DFT results

Task: estimate the transition-state theory on r2SCAN+rVV10 result for the reaction [C3H2N2]H* + HfCl4 → [C3H2N2]HfCl3* + HCl at a full inhibitor layer of imidazole (bound by imidazole → C3H3N2* + ½ H2; 6.1 per nm²) on bare W(110) surface (supercell area 1.48 nm², p_gas = 10 Pa) (remark: not checked against measurements; with estimated vibrations).
Answer: Arrhenius activation energy of the reaction from the adsorbed state (250 °C) 1.98 eV, log10 of the prefactor of the reaction from the adsorbed state in s⁻¹ (250 °C) 13.1, log10 of the rate constant of the reaction from the adsorbed state in s⁻¹ (250 °C) -6.0, log10 of the reverse rate constant in s⁻¹ (250 °C) 10.7 and log10 of the reaction probability per collision (250 °C) -13.8

Q: What does r2SCAN+rVV10 give for the reaction PH2(tBu) → PH(tBu)* + H* (PH2(tBu) = (tert-butyl)phosphine) on Si0.5Ge0.5(100)-(2×1), with one H on each dimer atom (1.22 nm² cell) (remark: this method missed its lab check on barriers; one random arrangement of the alloy)?
A: The activation barrier (from the adsorbed state) is 0.86 eV and the transition-state energy (relative to the separated reactants) is 0.51 eV.

Q: What does r2SCAN+rVV10 give for the reaction MoCl5 → MoCl4* + Cl* at a full inhibitor layer of benzaldehyde (bound by benzaldehyde → benzaldehyde*; 2.2 per nm²), less one molecule per cell, on TiN (100), bare (surface cell area 1.78 nm²) (remark: an unconfirmed saddle; other bonds change too; the inhibitors move aside, over an unknown barrier)?
A: The Bader charge of the reacting Ti atom at the transition state is 1.93 e, the Bader charge of the reacting Mo atom at the transition state is 1.36 e and the Bader charge of the reacting Cl atom at the transition state is -0.68 e.

Task: estimate the r2SCAN+rVV10 result for the reaction O-H* + Cu(hfac)2 → O-Cu(hfac)* + Hhfac (Cu(hfac)2 = bis(hexafluoroacetylacetonato)copper) at a full inhibitor layer of (dimethylamino)trimethylsilane (bound by SiMe3(NMe2) + H* → SiC3H9* + C2H7N; 2.8 per nm²), less one molecule per cell, on amorphous SiO2 surface with an OH density of 4.1 nm⁻² (surface cell area 1.45 nm²) (remark: not checked against measurements; an unconfirmed saddle; one patch of a glass that a learned potential made; the slab has a lower form).
Answer: transition-state energy (relative to the separated reactants) 0.25 eV, activation barrier (from the adsorbed state) 1.25 eV and shift of the transition-state energy by the inhibitor (inhibited less uninhibited surface, each at its best site) 0.68 eV

Task: estimate the transition-state theory on optB88-vdW//r2SCAN+rVV10 result for the reaction C2H5S2* → C2H4S + SH* at a full inhibitor layer of 1,2-ethanedithiol (bound by ethanedithiol → C2H5S2* + ½ H2; 6.1 per nm²) on bare Cu(111) surface (surface cell area 1.48 nm²) (remark: r2SCAN+rVV10 missed its lab check on layers' densities and losses; its electronic state is in doubt; with estimated vibrations).
Answer: Arrhenius activation energy of the forward reaction (250 °C) 1.77 eV, log10 of the rate constant of the forward reaction in s⁻¹ (250 °C) -3.8 and log10 of the reverse rate constant in s⁻¹ (250 °C) 4.7

Q: What does r2SCAN+rVV10 give for the reaction O-H* + Hf(MeCp)2Me2 → O-Hf(MeCp)2Me* + CH4 (Hf(MeCp)2Me2 = dimethylbis(methylcyclopentadienyl)hafnium) at a full inhibitor layer of acetylacetone (enol) (bound by Hacac + OH* → C5H7O2* + H2O; 3.3 per nm²), less one molecule per cell, on amorphous HfO2 surface with an OH density of 6.7 nm⁻² (surface cell area 1.19 nm²) (remark: a surface atom is drawn up, over an unknown barrier; an unconfirmed saddle; one patch of a glass that a learned potential made)?
A: The Bader charge of the reacting O atom at the transition state is -1.29 e, the Bader charge of the reacting H atom at the transition state is 0.46 e, the Bader charge of the reacting Hf atom at the transition state is 2.23 e and the Bader charge of the reacting C atom at the transition state is -0.45 e.

Task: estimate the r2SCAN+rVV10 result for the reaction Ru(tmm)(CO)3 → C7H5O3Ru* + H* (by C-H scission, and then H2O leaves to the gas; Ru(tmm)(CO)3 = tricarbonyl(trimethylenemethane)ruthenium) at a full inhibitor layer of (dimethylamino)trimethylsilane (bound by SiMe3(NMe2) + H* → SiC3H9* + C2H7N; 2.8 per nm²) on wurtzite CoO(0001) with 5.7 bridging OH per nm² (a model of cobalt's native oxide) (1.40 nm² cell) (remark: an unconfirmed saddle).
Answer: reacting H-O distance at the transition state 1.24 Å, reacting C-Co distance at the transition state 2.14 Å, reacting C-H distance at the transition state 1.42 Å and reacting O-Co distance at the transition state 3.00 Å

Task: estimate the rev-vdW-DF2//r2SCAN+rVV10 result for the reaction Co(C5H5)(CO)* + H2 → CoH(CO)* + CpH on amorphous Si3N4 with 4.3 NH2 and 4.3 NH per nm², carrying the product of CoCp(CO)2 → Co(C5H5)(CO)* + CO (surface cell area 1.16 nm²) (remark: not checked against measurements; its edge-sharing tetrahedra may be unusually reactive; one patch of a glass that a learned potential made; the precursor's own reaction is doubtful; the reference surface relaxed to a lower form; the slab has a lower form).
Answer: reaction energy (from the separated reactants to the adsorbed products) 1.53 eV, reaction energy (from the separated reactants to the separated products) 2.07 eV, reaction energy (from the separated reactants to the separated products, with the surface annealed) 1.17 eV and desorption energy of the gaseous product 0.54 eV

Task: estimate the HSE06-D3(BJ)//r2SCAN+rVV10 result for MoO2Cl2 adsorbed on Ge(100)-(2×1):H with one H per dimer atom (surface cell area 1.28 nm²) (remark: not checked against measurements).
Answer: molecular adsorption energy (negative if bound) -0.67 eV

Task: estimate the optB88-vdW//r2SCAN+rVV10 result for the reaction MoO2Br2 → MoOBr2* + O* on distorted cubic TaN(100), bare (surface cell area 1.54 nm²) (remark: not checked against measurements; a structure isn't fully relaxed; its electronic state is in doubt; other bonds change too; the ideal slab's distortion is peculiar to this cell; the product is barely a minimum).
Answer: reaction energy (from the separated reactants to the adsorbed products) -4.94 eV

Task: estimate the transition-state theory on rev-vdW-DF2//r2SCAN+rVV10 result for the reaction MoO2Cl2 → MoO2Cl* + Cl* on pristine W-terminated WC(0001) surface (supercell area 0.88 nm², p_gas = 10 Pa) (remark: this method missed its lab check on sticking probabilities; a lower, reacted state exists; an upper limit; no saddle was found).
Answer: log10 of the reaction probability per collision (250 °C) 0.0

Q: What does optB88-vdW//r2SCAN+rVV10 give for tris(acetylacetonato)ruthenium adsorbed on bare Co(0001) surface (surface cell area 1.47 nm²) (remark: not checked against measurements; crowded by its periodic images; the adsorbed molecule has a nearly broken bond)?
A: The molecular adsorption energy (negative if bound) is -2.35 eV.

Q: What does transition-state theory on HSE06-D3(BJ)//r2SCAN+rVV10 give for the reaction MoOF3* + H2 → MoHF3(OH)* on amorphous Al2O3 with 7.2 OH nm⁻² after the reaction O-H* + MoOF4 → O-MoOF3* + HF (supercell area 1.11 nm², p_gas = 10 Pa) (remark: not checked against measurements; a lower path may exist; one patch of a glass that a learned potential made; the product can fall back, so it assumes a further step that takes 1 s; the slab has a lower form; with estimated vibrations)?
A: The log10 of the net rate per site in s⁻¹, ignoring competing reactions (150 °C) is -23.6, the log10 of the net rate per site in s⁻¹, ignoring competing reactions (250 °C) is -21.1, the log10 of the net rate per site in s⁻¹, ignoring competing reactions (350 °C) is -19.6 and the log10 of the net rate per site in s⁻¹, ignoring competing reactions (450 °C) is -18.5.

Task: estimate the r2SCAN+rVV10 result for the reaction Rh(acac)3 → C15H20O6Rh* + H* (by C-H scission; Rh(acac)3 = tris(acetylacetonato)rhodium) at a full inhibitor layer of (dimethylamino)trimethylsilane (bound by SiMe3(NMe2) → SiC5H14N* + ½ H2; 1.9 per nm²), less one molecule per cell, on bare Ru(0001) (1.57 nm² cell) (remark: not checked against measurements).
Answer: reaction energy (from the separated reactants to the adsorbed products) -2.51 eV

Q: What does transition-state theory on rev-vdW-DF2//r2SCAN+rVV10 give for the reaction MoO2Cl2 → MoOCl2* + O* at a full inhibitor layer of aniline (bound by aniline → C6H6N* + H*; 4.5 per nm²) on bare C54 TiSi2(001) surface (supercell area 1.57 nm², p_gas = 10 Pa) (remark: not checked against measurements; from a constrained structure, not a true saddle; the product can fall back, so it assumes a further step that takes 1 s; the slab has a lower form; the top may be a constrained point on the way into the layer; with estimated vibrations)?
A: The log10 of the net rate per site in s⁻¹, ignoring competing reactions (250 °C) is -12.4.

Task: estimate the transition-state theory on ωB97M-V//r2SCAN+rVV10 result for H2O adsorbed on a full inhibitor layer of trimethoxy(propyl)silane (bound by Si(nPr)(OMe)3 + H* → SiC5H13O2* + CH4O; 2.0 per nm²) on native oxide of tungsten, modeled as amorphous WO3 with 4.1 OH per nm² (supercell area 1.46 nm², p_gas = 10 Pa) (remark: r2SCAN+rVV10 missed its lab check on layers' densities and losses; one patch of a glass that a learned potential made).
Answer: log10 of the equilibrium fractional coverage by the intact molecule, ignoring reactions (250 °C) -8.2

Q: What does transition-state theory on ωB97M-V//r2SCAN+rVV10 give for H2 adsorbed on AlN(0001) with 0.75 ML NH2 and 0.25 ML NH3 on the surface Al atoms, after the reaction N-H* + MoOF4 → N-MoOF3* + HF (supercell area 1.00 nm², p_gas = 10 Pa) (remark: not checked against measurements; the polar slab has an unscreened field; the precursor's own reaction is doubtful; the reference surface relaxed to a lower form)?
A: The log10 of the equilibrium fractional coverage by the intact molecule, ignoring reactions (250 °C) is -7.7.

Task: estimate the transition-state theory on HSE06-D3(BJ)//r2SCAN+rVV10 result for the reaction Ru(tmm)(CO)3 → Ru(tmm)(CO)2* + CO (Ru(tmm)(CO)3 = tricarbonyl(trimethylenemethane)ruthenium) at a full inhibitor layer of (dimethylamino)trimethylsilane (bound by SiMe3(NMe2) + H* → SiC3H9* + C2H7N; 2.8 per nm²), less one molecule per cell, on hydroxylated wurtzite ZnO(0001), with 5.6 bridging OH per nm² (1.44 nm² cell, gas at 10 Pa) (remark: not checked against measurements; from a constrained structure, not a true saddle; the polar slab has an unscreened field; with estimated vibrations).
Answer: log10 of the net rate per site in s⁻¹, ignoring competing reactions (150 °C) -13.6, log10 of the net rate per site in s⁻¹, ignoring competing reactions (250 °C) -11.3 and log10 of the net rate per site in s⁻¹, ignoring competing reactions (350 °C) -9.6

Q: What does transition-state theory on r2SCAN+rVV10 give for the reaction Ru(EtCp)2 → C14H17Ru* + H* (by C-H scission, and then H2O leaves to the gas; Ru(EtCp)2 = bis(ethylcyclopentadienyl)ruthenium) at a full inhibitor layer of 3-hexyne (bound by hexyne + H* → C6H11*; 2.8 per nm²) on Cu2O(100) with bridging OH at an areal density of 5.6/nm², standing in for copper's native oxide (supercell area 1.43 nm², p_gas = 10 Pa) (remark: not checked against measurements; from a constrained structure, not a true saddle; the highest top is that of the by-product's leaving; with estimated vibrations)?
A: The Arrhenius activation energy of the reaction from the adsorbed state (250 °C) is 2.42 eV, the log10 of the prefactor of the reaction from the adsorbed state in s⁻¹ (250 °C) is 14.0, the log10 of the rate constant of the reaction from the adsorbed state in s⁻¹ (250 °C) is -9.3 and the log10 of the reaction probability per collision (250 °C) is -21.2.

Task: estimate the transition-state theory on HSE06-D3(BJ)//r2SCAN+rVV10 result for tetrakis(dimethylamido)zirconium adsorbed on a full inhibitor layer of butanethiol (bound by BuSH + OH* → C4H9S* + H2O; 3.0 per nm²), less one molecule per cell, on hydroxylated monoclinic ZrO2 (-111) surface with a bridging OH density of 4.5 nm⁻² (supercell area 1.33 nm², p_gas = 10 Pa) (remark: not checked against measurements; it binds more strongly between the inhibitors; with estimated vibrations).
Answer: log10 of the equilibrium fractional coverage by the intact molecule, ignoring reactions (250 °C) -6.0

Task: estimate the transition-state theory on HSE06-D3(BJ)//r2SCAN+rVV10 result for the reaction MoH(C5H5)2* + H2 → MoH2(C5H5)2* + H* (with that H on an atom that held the fragment, and then MoC10H12 leaves to the gas) on product state of O-H* + MoCp2H2 → O-MoH(C5H5)2* + H2 on a-TiO2 at 4.1 OH nm⁻² (supercell area 1.46 nm², p_gas = 10 Pa) (remark: not checked against measurements; an approximate top, which may be no true saddle; an upper limit; one patch of a glass that a learned potential made; with estimated vibrations).
Answer: log10 of the net rate per site in s⁻¹, ignoring competing reactions (150 °C) -3.4, log10 of the net rate per site in s⁻¹, ignoring competing reactions (250 °C) -2.0, log10 of the net rate per site in s⁻¹, ignoring competing reactions (350 °C) -1.0 and log10 of the net rate per site in s⁻¹, ignoring competing reactions (450 °C) -0.3